Computed values

compound	symmetry	functional	result
Ti2MnCo	P4/mmm	r2SCAN meta-GGA	field gradient Vzz (Ti) 0.66 ×10²¹ V/m²; field gradient's asymmetry (Ti) 0.05; quadrupole coupling size (Ti) 3.97 MHz; highest NQR line (Ti) 0.849 MHz; field gradient Vzz (Mn) 1.97 ×10²¹ V/m²; field gradient's asymmetry (Mn) 0.01
Au2Ga2PtSn2	C2/m	r2SCAN meta-GGA	states at the Fermi level per eV per atom of its element (Pt 5d) 0.21; states at the Fermi level per eV per atom of its element (Au 5d) 0.096; states at the Fermi level per eV per atom of its element (Ga 4s) 0.073; states at the Fermi level per eV per atom of its element (Ga 4p) 0.39; states at the Fermi level per eV per atom of its element (Sn 5s) 0.099; states at the Fermi level per eV per atom of its element (Sn 5p) 0.39